Calculated properties

1. (101) twin boundary in MnP-type NiSi with interstitial nitrogen, solute coverage of 0.99 nm⁻²: DFT (r2SCAN) (remark: not checked against measurements; a lower structure may exist) segregation energy from the same sort of site in bulk NiSi (negative if bound) (most stable site) -1.10 eV
2. amorphous Si3N4 film surface with NH2 and NH site densities of 4.3 and 4.3 nm⁻², respectively, reaction N-H* + MoO2Cl2 → N-MoO2Cl* + HCl at a full inhibitor layer of trichloro(propyl)silane (bound by Si(nPr)Cl3 + H* → SiC3H7Cl2* + HCl; 2.6 per nm²), 1.16 nm² surface unit cell, gas-phase pressure of 10 Pa: transition-state theory on rev-vdW-DF2//r2SCAN+rVV10 (remark: not checked against measurements; from a constrained structure, not a true saddle; its edge-sharing tetrahedra may be unusually reactive; one patch of a glass that a learned potential made; the products lie above the transition state; the slab has a lower form; with estimated vibrations) log10 of the net rate per site in s⁻¹, ignoring competing reactions (250 °C) -6.6, log10 of the net rate per site in s⁻¹, ignoring competing reactions (400 °C) -5.2, log10 of the net rate per site in s⁻¹, ignoring competing reactions (550 °C) -4.3
3. clean tantalum (110) surface, ordered monolayer of the phosphonic acid C12H27O3P (R-PO(OH)2 → RPO3H* + ½ H2, R = dodecyl), grafting density 3.72 molecules/nm², 2 per simulation cell: BEEF-vdW on rev-vdW-DF2 geometries (remark: this kind of calculation missed its lab check; such changes were mostly too negative) change in work function on coating -2.65 eV
4. an intermediate of the gas-phase ligand exchange MoO2Br2 + AlCl3 → MoO2BrCl + AlBrCl2, singlet, with both the old and the new bonds: PBE0-D3(BJ)//ωB97X-D3(BJ) (remark: not checked against measurements) enthalpy at 298 K relative to the separated reactants -48.2 kJ/mol
5. gaseous Ru(acac)(CO), name: (acetylacetonato)(carbonyl)ruthenium: B2GP-PLYP-D3(BJ)//ωB97X-D3(BJ) (remark: not checked against measurements) vertical ionization energy 7.64 eV, adiabatic ionization energy 7.22 eV, vertical electron affinity 1.05 eV
6. rhombohedral LaAlO3 (space group R-3c), Cl on O's site: hybrid DFT (HSE06) (remark: a further charge may be stable; this method missed its lab check) highest stable charge 1 e, lowest stable charge 0.00 e
7. Mo single atom on pristine 1T-phase HfS2 monolayer, free-standing, adatom at its adsorption site, supercell with 48 sheet atoms: r2SCAN+rVV10 highest filled level relative to the vacuum (on the atom's side) -5.82 eV, lowest empty level relative to the vacuum (on the atom's side) -4.57 eV
8. Ni, nitrogen at an interstitial site (N_i), most stable configuration on the diffusion path: RPBE (remark: this method missed its lab check) relaxation volume 8.0 Å³
9. pristine Ru(0001), HfI4 adsorbed on a full inhibitor layer of aniline (bound by aniline → C6H6N* + ½ H2; 1.9 per nm²), less one molecule per cell,, 1.57 nm² surface unit cell: transition-state theory on r2SCAN+rVV10 (remark: not checked against measurements; with estimated vibrations) Arrhenius activation energy of molecular desorption (250 °C) 5.20 eV, log10 of the prefactor of molecular desorption in s⁻¹ (250 °C) 18.5, log10 of the rate constant of molecular desorption in s⁻¹ (150 °C) -43.4, log10 of the rate constant of molecular desorption in s⁻¹ (250 °C) -31.6, log10 of the rate constant of molecular desorption in s⁻¹ (350 °C) -23.5
10. Th at the Σ9 (221)[1-10] symmetric tilt grain boundary in fcc Ir, most stable site, one solute atom per 0.89 nm²: DFT (r2SCAN) shortest Th-Ir distance from the solute 2.59 Å, Bader charge of the Th solute 1.81 e, Voronoi volume of the Th solute 18.1 Å³
11. beta-Ga2O3, diffusion of the Si_Ga-Va_Ga complex, path: the lowest for long-range travel within one plane, charge -2: DFT (PBEsol) (remark: depends on the cell's size; a rival form or path lies close; not checked against measurements) migration volume (positive if pressure raises the barrier) 2.4 Å³, slope of the migration barrier with tensile biaxial strain in the (001) plane -126 meV/%, slope of the migration barrier with tensile strain under uniaxial stress along [100] 13 meV/%
12. gas-phase dissociative electron attachment e⁻ + iPr-fmd → (CH3)2CHNCH⁻ + NiPr, parent molecule: the neutral radical of the N,N'-diisopropylformamidinato ligand: r2SCAN-D4//ωB97X-D3(BJ) (remark: not checked against measurements) thermochemical threshold energy at 0 K 3.09 eV